compound	system	functional	Pt(5d) character of the hole left by vertical ionisation [%]	C(2p) character of the hole left by vertical ionisation [%]	Pt(6s) character of the hole left by vertical ionisation [%]	root-mean-square (RMS) radius of the orbital from which the electron is removed in vertical ionization [Å]
gaseous PtMe2(PMe3)	name: dimethyl(trimethylphosphine)platinum	ωB97M-V//ωB97X-D3(BJ)	44	32	14	1.6